Simulation summary

PBEsol gives GaCu₆Ge (P-6m2, no. 187) a volume of 12.1 Å³ per atom. r²SCAN gives ordered Bi₂Te₂Se₀.₅S₀.₅ (P2/m, no. 10) (remark: doubtful: it includes the strain energy of another functional's geometry) a formation energy of -0.33 eV per atom. r²SCAN gives ThCdK₂Te₄ (P2/m, no. 10) a lattice constant a of 7.901 Å, a lattice constant b of 4.530 Å, a lattice constant c of 8.655 Å, a density of 5.290 g/cm³, a mean distance to the nearest neighbour of 3.188 Å and a β of the conventional cell of 109.0 °. PBEsol predicts that Sc3Ga2N5 (C2/m) (on the lattice of Sc3In2N5) has a mean distance to the nearest neighbour of 2.214 Å and a mean distance from the Ga site to its 6 nearest neighbours of 2.253 Å.